Computed values

In in contact with GaP(110) was studied in r²SCAN with HSE06 band edges (remark: this method failed a lab check: a barrier's change between two contacts on one III–V crystal; this method failed a lab check: a barrier's change between two nitrides or other such compounds on Si or Ge), where its electron barrier equals 1.59 eV and its hole barrier equals 0.642 eV. When In on GaP is measured, the Schottky barrier for holes is 1.04 eV ((110) face, laterally homogeneous, image-force corrected, I/V).
Within r²SCAN+rVV10 with HSE06 band edges, a face-centered cubic Rh(110)/rhombohedral NaInSe₂(10-14) stack (remark: this method failed a lab check: a barrier's change between two metals on one substrate) is found to have an electron barrier of 0.306 eV and a hole barrier of 1.48 eV.